Computed values

crystal & symmetry & method & result \\
\hline
AgMg2GaS4 & I-42m & GW (G0W0 from r2SCAN) & computed minimum direct energy gap 3.81 eV; VBM quasiparticle weight Z 0.77; QP weight at the CBM 0.81; computed E$_{gap}$ with SO coupling 3.70 eV; computed direct band gap with SOC 3.80 eV \\
Rb$_2$BaMgCl$_6$ & P2$_1$/c & HSE & computed minimum direct energy gap 6.71 eV; computed E$_{gap}$ with SO coupling 6.62 eV \\
Rb$_2$AgHgF$_6$ & Fm$\bar{3}$m & HSE & computed minimum direct energy gap 1.05 eV \\
normal spinel Mg2SnO4 & Fd-3m & HSE & computed minimum direct energy gap 3.77 eV; computed E$_{gap}$ with SO coupling 3.76 eV; computed direct band gap with SOC 3.76 eV \\
MgVO2 & R-3m & GW (G0W0 from r2SCAN) & computed minimum direct energy gap 3.00 eV; computed E$_{gap}$ with SO coupling 2.76 eV; VBM quasiparticle weight Z 0.71; QP weight at the CBM 0.81 \\
Na$_2$CuPS$_4$ & I$\bar{4}$ & r²SCAN & computed minimum direct energy gap 2.50 eV \\
Rb$_2$Np$_3$RuO$_{12}$ & P$\bar{1}$ & r2SCAN+U & computed minimum direct energy gap 0.48 eV; computed E$_{gap}$ with SO coupling 0.33 eV \\
Hf$_2$ON$_2$ & I4/mmm & GW (G0W0 from r2SCAN) & computed minimum direct energy gap 3.75 eV; VBM quasiparticle weight Z 0.77; QP weight at the CBM 0.81; computed E$_{gap}$ with SO coupling 3.39 eV; computed direct band gap with SOC 3.67 eV \\
Fr$_2$K(CO$_3$)$_2$ & C2/m & HSE & computed minimum direct energy gap 0.12 eV \\
FeInF$_6$ & P$\bar{3}$1c & r2SCAN+U & computed minimum direct energy gap 4.10 eV \\
Ra3As2S8 & P-3m1 & HSE & computed minimum direct energy gap 2.33 eV; computed E$_{gap}$ with SO coupling 2.34 eV; computed direct band gap with SOC 2.34 eV \\
C5H6N2O2S & P-1 & HSE & computed minimum direct energy gap 4.91 eV; computed E$_{gap}$ with SO coupling 4.89 eV \\